Calculated properties

a learned potential, harmonic, on a structure that the potential relaxed and DFT didn't run on Ni3KGe2 [P63/mmc] finished: MLIP-predicted lowest ω_opt(Γ) (< 0 if imaginary) = 31 cm-1, highest Γ-point phonon frequency without LO-TO splitting (machine-learning potential) = 283 cm-1, minimum phonon frequency over cell-doubling q-points with a machine-learned interatomic potential (negative values denote imaginary frequencies) = 21 cm-1, largest imaginary phonon frequency from a machine-learning potential (given as negative, 0 if none) = 0 cm-1, maximum phonon frequency (machine-learning potential) = 295 cm-1, ⟨ω_ph⟩ (ML potential) = 164 cm-1
r2SCAN run on (100) ReTiHf surface [Imma] finished: surface energy per unit area = 2.72 J/m²
r²SCAN+U run on PdNi15Si8O32 [C2/m] finished: atomic volume = 9.4 Å³/atom
HSE06, as a correction to r²SCAN+rVV10 run on (10-110) Pb3Na2S4 surface [R-3m] finished: ionization energy (HSE06) = 4.56 eV, HSE06 electron affinity = 3.05 eV
r2SCAN run on (10-11) Ga2Hf5C3 surface [R-3m] finished: surface energy per unit area = 2.28 J/m²
r²SCAN+U run on Fe3MnO5 [Cmcm] finished: incompressibility = 183 GPa
HSE06 run on erbium stannate (Er2Sn2O7) [Fd-3m] (remark: without spin-orbit coupling) finished: HSE06 Fermi surface complexity factor for electrons = 1, HSE06 conduction-band effective mass in the light-mass direction = 0.35 m_e, HSE06 electron effective mass along the heaviest direction = 0.35 m_e, smallest HSE06 direct gap between the first and second conduction bands near the band edge = 1.88 eV, assured N_v*K* for electrons (HSE06) = 1, assured electron density-of-states effective mass (HSE06) = 0.34 m_e
r2SCAN run on Hf4C3 [C2/c] finished: ρ_calc = 12.47 g/cm^3, E_compound − E_competing phases = -5 meV per atom, atomisation energy per atom = 7.94 eV atom⁻¹, electronic DOS g(E_F) = 0.25 per eV per atom
HSE06 run on SnWO4 [Pnna] finished: calculated direct band gap = 2.15 eV, bandgap calculated with spin–orbit coupling (SOC) = 2.05 eV; vs expt.: band gap 1.7 eV (α, orthorhombic); SnWO4 (β, cubic, P213): band gap 2.6 eV
r2SCAN run on Zn2Ti3N [P4132] finished: net magnetization = 0.38 Bohr magnetons per atom
the study of adsorption in HSE06 (starting from r²SCAN+rVV10's structures) run on zirconium triselenide (ZrSe3) [P21/m], (001)-oriented surface finished: CO adsorption energy (HSE06) = 0.01 eV
r2SCAN run on MoHf7Mg16O32 [C2/m] (remark: the magnetic order is undecided) finished: largest atom-resolved magnetic moment = 1.09 Bohr magnetons, magnetisation μ_0M = 0.03 T, magnetic energy difference ΔE = E_other − E_FM (lowest-energy other order) = 0.0 meV per magnetic atom
G₀W₀@r²SCAN run on 1T-HfS2 [P-3m1], start: r²SCAN finished: minimum direct G0W0 band gap (r2SCAN starting point) = 3.00 eV, difference between the direct and fundamental band gaps (G0W0 from r2SCAN) = 0.93 eV
r²SCAN+U run on Ru16CuBa7O48 [Cm] finished: formation energy from the elements = -1.45 eV atom⁻¹
r2SCAN run on MoTiGe [Pnma] finished: atomic volume = 15.8 Å³/atom
r2SCAN run on CoFeZr [Imma] finished: elongation ratio of the Wulff shape = 1.02, flatness of the crystal's equilibrium form = 1, Wulff area fraction of the main facet family = 29 %, average surface energy γ_avg of the Wulff particle = 2.32 J/m², formation energy of a 5 nm nanoparticle = 0.048 eV atom⁻¹, sphericity (Wulff construction) = 0.98
HSEsol run on ordered ZnGe0.125Si0.875Sb2 [I-4] finished: ρ_calc = 5.29 g/cm^3, E_compound − E_competing phases = 37 meV per atom
HSE06 run on ordered CdSe0.5S0.5 [P3m1] finished: calculated direct band gap = 1.69 eV, bandgap calculated with spin–orbit coupling (SOC) = 1.57 eV, ρ_calc = 5.13 g/cm^3, E_compound − E_competing phases = 8 meV per atom
r²SCANh run on ThOTe [P4/nmm] finished: formation energy from the elements = -2.96 eV atom⁻¹
r2SCAN run on (110) epsilon-dititanium nitride surface finished: work function Φ = 3.59 eV
r2SCAN run on (10-11) Al2LaSi2 surface [P-3m1] finished: work function Φ = 3.37 eV
r2SCAN run on Ga8Co2Tc [Cmmm] finished: atomic volume = 16.4 Å³/atom
r2SCAN run on Hf3ScN2 [P-3m1] finished: atomic volume = 15.6 Å³/atom
r2SCAN run on CuCsO [Cmcm] finished: modulus of elasticity in shear = 7 GPa, modulus of elasticity in tension = 20 GPa
r2SCAN run on BIBO (BiBO) finished: ε_STH − ε_VBM = 2.01 eV, self-trapping energy E_ST of a hole = 0.51 eV, O-centered hole polaron level depth = 2.01 eV
r²SCAN+rVV10 run on Ti5CuBi3 [P63/mcm], interstitial H finished: binding energy E_b of one inserted H atom = 0.17 eV, effective volume of one added hydrogen atom = 3.4 Å3, M_tot(host cell + one H atom) − M_tot(host cell) = 0.00 Bohr magnetons
r²SCAN+rVV10 run on Ag2Pt3IrSe8 [R-3m] finished: net magnetization = 0.00 Bohr magnetons per atom
r2SCAN run on MgSr [Pm-3m] finished: net magnetization = 0.00 Bohr magnetons per atom
the study of a defect in HSE06 (with r²SCAN's lattice and size correction) run on ZnBeSi2P4 [I-4], Nb atom occupying a Si lattice site (Nb(Si)) finished: defect acceptor ionization energy E_A − E_V calculated with HSE06 = 1.39 eV, HSE06 depth of the defect's deepest level from the nearer band edge = 0.63 eV, Nb donor level below the conduction band minimum (HSE06) = 1.33 eV
r²SCAN+U run on CrCuTeO6 [P312] finished: largest atom-resolved magnetic moment = 2.06 Bohr magnetons, magnetisation μ_0M = 0.12 T, absolute DOS spin polarization at E_F = 100 %, magnetic energy difference ΔE = E_other − E_FM (lowest-energy other order) = -63 meV per magnetic atom
r²SCANh run on Tl3BSe3 [P21/m] finished: calculated direct band gap = 2.00 eV, bandgap calculated with spin–orbit coupling (SOC) = 1.60 eV, ρ_calc = 7.11 g/cm^3, E_compound − E_competing phases = -8 meV per atom
r2SCAN run on Mn3Ta [P3m1] finished: E_form of the lowest-energy stoichiometric antisite pair = -0.18 eV